[HSE06 with spin-orbit coupling] TaHgCuTe4 (I-4, No. 82): spin–orbit lowering of the HSE06 gap E_g = 0.13 eV